Calculated properties

2H-SnS2 (P-3m1), Se substituting for Sn, 1 in 9 / HSE06 hybrid DFT (remark: doubtful: it includes the strain energy of another functional's geometry) / substitution energy: 2.77 eV
Mo₂GaC MAX phase (P6₃/mmc), S_C defect, 1 out of 8 / vdW-DF2 / substitution energy: 0.96 eV
HfNb3O6 (R-3), Se substituting for O (3-fold site), 1 in 24 / r2SCAN meta-GGA (remark: doubtful: two programs disagree under PBEsol) / substitution energy: 4.67 eV
tetragonal ordered In₀.₅Al₀.₅P (I-42d), Ge_In defect, 1 out of 8 / PET-MAD-S 1.6 (machine-learned potential) / substitution energy: 1.05 eV
tetragonal Al₂MoO₆ (P4₂/mnm), Ta_Mo defect, 1 out of 4 / DFT (PBEsol) / substitution energy: -1.72 eV
rhombohedral AgInSeTe (R3m), S_Te defect, 1 out of 7 / HSE06 hybrid DFT / substitution energy: -0.45 eV
triclinic InGa₂TeSe₂ (P1), I_Se defect (site 4 of 4), 1 out of 12 / HSE06+D3(BJ) (remark: doubtful) / substitution energy: 1.41 eV
L10 VIr, Ta_V defect, 1 out of 16 / r2SCAN+SOC (remark: doubtful: it includes the strain energy of another functional's geometry) / substitution energy: -0.26 eV
cubic LiTiIrSi (F-43m), Mg_Li defect, 1 out of 16 / SevenNet-l3i5 (machine-learned potential) / substitution energy: 0.84 eV
CaMgYZn (F-43m), Al substituting for Zn, 1 in 8 / OFR2 (remark: doubtful: it includes the strain energy of another functional's geometry) / substitution energy: -0.36 eV
tetragonal Zr₂PdCu₃In₂ (P-4m2), Sn_In defect, 1 out of 8 / vdW-DF2 (remark: doubtful: it includes the strain energy of another functional's geometry) / substitution energy: 0.22 eV
rhombohedral lithium niobite (R3m), Ti_Nb defect, 1 out of 13 / DFT (PBEsol) / substitution energy: -0.63 eV
rhombohedral LaIrNi₂ (R3m), Ag_Ir defect, 1 out of 8 / HSE06 hybrid DFT / substitution energy: 1.30 eV
tetragonal strontium titanate, Ni_Ti defect, 1 out of 8 / r2SCAN meta-GGA / substitution energy: 8.35 eV
trigonal YPt₂B (P3₂12), Co_Pt defect, 1 out of 18 / r2SCAN meta-GGA / substitution energy: 1.86 eV
aluminum antimonide, Re_Al defect, 1 out of 16 / r2SCAN+rVV10 / substitution energy: 3.98 eV